DFT results

F on O's site in rutile TiO2 (space group P42/mnm) (charge +1, atom: Ti with 5 O at 1.84 to 1.94 Å and 1 F at 2.11 Å, 2.1 Å from the defect) was studied in DFT-r2SCAN, where its Bader charge of Ti (ground state) equals 2.33 e and its change in the Bader charge of Ti (from the perfect crystal) equals -0.01 e.

Within r2SCAN on r2SCAN+rVV10 geometries, a Ti atom (in Cl3Ti; bonded to 3 Cl, and to 3 Si and 4 Ni of the surface) of reacted TiCl4 (split into Cl3Ti (on Ni and Si) and Cl (on Si)) on clean (010)-oriented NiSi surface (Pnma convention, b shorter than a and c) (adsorbate coverage of 0.89 per nm²) (remark: the thin slab distorts; the surface is metastable, as it has a lower form; other products may be lower) is found to have a Bader charge of Ti (ground state) of 1.58 e, a Bader charge of Ti (with the core hole, counting its charge) of 1.19 e and an adsorbate's gain of Bader electrons with the core hole (which overstates the charge transfer) of 1.33.

A Ti atom (bonded to 4 Cl, and to Ru of the surface) of intact adsorbed TiCl4 on clean RuAl(110) (adsorbate coverage of 1.00 per nm²) was studied in r2SCAN on r2SCAN+rVV10 geometries (remark: partly dissociated, with a bond stretched by over 18%; at best metastable, as a reacted form is lower), where its Bader charge of Ti (ground state) equals 1.61 e, its Bader charge of Ti (with the core hole, counting its charge) equals 1.27 e and its adsorbate's gain of Bader electrons with the core hole (which overstates the charge transfer) equals 1.21.

Within DFT-r2SCAN, a Ti atom (bonded to 6 N at 1.90 to 2.33 Å; bonded to the added N; in the electrode's outer plane) at N on O's site (2.1 Å into the monoclinic HfO2(010) from the electrode's outer plane) in a stack of monoclinic HfO2(010) sandwiched between TiN(001) electrodes (remark: one small model of the interface; the stack has a lower, rebuilt form; includes a wider rearrangement of the stack; atoms move off their sites) is found to have a Bader charge of Ti (ground state) of 1.97 e.

A surface Ti atom (bonded to 5 N, and to C of the adsorbate; level with the adsorbate-free surface's top heavy atom) beside intact adsorbed hexafluoroacetylacetone (enol) on clean TiN(100) (adsorbate coverage of 0.86 per nm²) was studied in r2SCAN on r2SCAN+rVV10 geometries (remark: at best metastable, as a reacted form is lower), where its Bader charge of Ti (ground state) equals 1.87 e and its Bader charge of Ti (with the core hole, counting its charge) equals 1.50 e.

Within r2SCAN+rVV10, Ti (single atom) / free-standing 1L h-BN with divacancy (adsorbed state, relaxed) is found to have a Bader charge of Ti of 1.47 e, a Hirshfeld moment of Ti of 1.40 μB, a net spin moment of 2 μB, a shortest Ti-N distance of 1.93 Å and a shortest Ti-B distance of 2.35 Å.

Within r2SCAN+rVV10, one Ti atom on free-standing graphene with a six-atom hole (one ring) whose 6 rim atoms are replaced by O (where it lands) is found to have a Bader charge of Ti of 0.96 e, a Hirshfeld moment of Ti of 2.76 μB, a net spin moment of 2.93 μB and a shortest Ti-O distance of 2.18 Å.

A surface Ti atom (bonded to 8 Si, and to S of the adsorbate; level with the adsorbate-free surface's top heavy atom) beside intact adsorbed BuSH on bare C54-TiSi2(001) (coverage 0.64 per nm²) was studied in r2SCAN on r2SCAN+rVV10 geometries (remark: the thin slab distorts; the surface is metastable, as it has a lower form), where its Bader charge of Ti (ground state) equals 1.27 e and its Bader charge of Ti (with the core hole, counting its charge) equals 0.87 e.

Within DFT-r2SCAN, titanium in an interstitial position in hafnium(III) nitride (space group Fm-3m) is found to have a Bader charge of Ti of 0.99 e, a magnetic moment of Ti of 0.0 μB, a relaxation volume of 22.4 Å³, a shortest Ti-N distance of 1.99 Å and a shortest Ti-Hf distance of 2.13 Å.

A Ti atom (bonded to 2 O at 1.86 to 2.00 Å and 5 N at 2.10 to 2.42 Å; bonded to the added O; in the electrode's outer plane) at interstitial O (1.9 Å into the amorphous ZrO2 from the electrode's outer plane) in a stack of TiN(001)/amorphous ZrO2/TiN(001) with an excess of 5.2 O atoms nm⁻² was studied in DFT-r2SCAN (remark: one small model of the interface; includes a wider rearrangement of the stack), where its Bader charge of Ti (ground state) equals 2.11 e.

A Ti atom (in I3Ti; bonded to 3 I, and to Ni of the surface) of reacted TiI4 (split into I3Ti (on Ni) and I (on Al and Ni)) on bare NiAl(110) (coverage 1.08 per nm²) was studied in r2SCAN on r2SCAN+rVV10 geometries (remark: other products may be lower), where its Bader charge of Ti (ground state) equals 1.49 e, its Bader charge of Ti (with the core hole, counting its charge) equals 1.10 e and its adsorbate's gain of Bader electrons with the core hole (which overstates the charge transfer) equals 1.23.

Within DFT-r2SCAN, an excess Ti atom in non-crystalline Ru70Ta30 (largest interstitial voids as initial sites, relaxed, arithmetic mean over sites) (remark: a learned potential made the glass) is found to have a Bader charge of Ti (at the easiest hop's saddle) of 1.28 e, a Bader volume of Ti (at the easiest hop's saddle) of 9.7 Å³, a magnetic moment of Ti (at the easiest hop's saddle) of 0.0 μB and a distance from Ti to its nearest atom (at the easiest hop's saddle) of 2.39 Å.

A Ti atom (bonded to 4 N) of gaseous tetrakis(ethylmethylamido)titanium (Ti(NEtMe)4) (one molecule in free space) was studied in r2SCAN on r2SCAN+rVV10 geometries, where its Bader charge of Ti (ground state) equals 2.03 e and its Bader charge of Ti (with the core hole, counting its charge) equals 1.75 e.

A Ti atom (in I3Ti; bonded to 3 I, and to 3 Si of the surface) of reacted TiI4 (split into I3Ti (on Si) and I (on Si)) on bare Si(100), with buckled dimers (p(2×2)) (coverage 0.85 per nm²) was studied in r2SCAN on r2SCAN+rVV10 geometries (remark: other products may be lower; less sure, as electrons probably drifted into a level that the hole pulls down), where its Bader charge of Ti (with the core hole, counting its charge) equals 1.03 e and its adsorbate's gain of Bader electrons with the core hole (which overstates the charge transfer) equals 0.92.

Vacancy-mediated titanium diffusion in copper (space group Fm-3m) (on the Cu sublattice, in a pair with one Cu vacancy) was studied in DFT-r2SCAN, where its Bader charge of Ti (at the transition state) equals 1.42 e, its magnetic moment of Ti (at the transition state) equals 0.0 μB, its relaxation volume (at the transition state) equals 2.6 Å³ and its shortest Ti-Cu distance (at the transition state) equals 2.51 Å.

Substitutional Ti solute on the Ru site at a coherent (111) twin boundary in elemental ruthenium (space group Fm-3m) was studied in DFT-r2SCAN, where its Bader charge of Ti (on the site nearest the fault plane) equals 1.46 e, its distance from Ti to its nearest atom (on the site nearest the fault plane) equals 2.68 Å, its Bader charge of Ti (far from the fault) equals 1.46 e, its distance from Ti to its nearest atom (far from the fault) equals 2.705 Å and its relaxation volume (far from the fault) equals 2.1 Å³.